## Ti4Al (I4/m)
PBEsol results
calculated band gap: 0.00 eV

## Ba2ZnPb (Fm-3m)
HSE06 results
calculated band gap: 0.00 eV

## CsLi2P (R-3m), in the CsLi2As lattice
HSE06 results
calculated band gap: 1.37 eV

## SrAg2S2 (P-3m1)
M08-SO results
calculated band gap: 3.72 eV

## CsNaOsO4 (I-4), -0.5% (100) biaxial strain
AM05 results
calculated band gap: 1.10 eV

## β-cristobalite SiO2 (I-42d), [110]–[001] shear strain: +4.5%
GW (G0W0 from PBEsol) results
calculated band gap: 8.74 eV
experimental value: unstrained SiO2 (phase not stated): band gap = 9.0 eV (indirect)

## NbNi (P4/nmm)
MS-PBEl results
calculated band gap: 0.00 eV

## Rb2BiSbO4 (C2)
HSE06 results
calculated band gap: 3.01 eV